Computed values

adsorbed gold cluster of 6 atoms on the clean Ta-terminated θ-TaN(0001) surface, energetically preferred 3D or upright adsorption geometry; PBEsol; r_min(Au-Au) within the cluster 2.71 angstrom; shortest bond length to surface Ta 2.69 angstrom; Bader charge transfer from the cluster to the support (positive when the cluster loses electrons) -3.08 e; total Hirshfeld spin moment of the cluster 0.0 μB; E_adh (vs. isolated cluster at its as-adsorbed geometry, positive if bound) 15.97 eV
6-atom Au cluster on Ru(0001), with a full layer of H in fcc hollows, energetically preferred 3D or upright adsorption geometry; r²SCAN+rVV10; r_min(Au-Au) within the cluster 2.70 angstrom; shortest bond length to surface H 1.84 angstrom; Bader charge transfer from the cluster to the support (positive when the cluster loses electrons) -0.32 e; total Hirshfeld spin moment of the cluster 0.0 μB; E_adh (vs. isolated cluster at its as-adsorbed geometry, positive if bound) 5.93 eV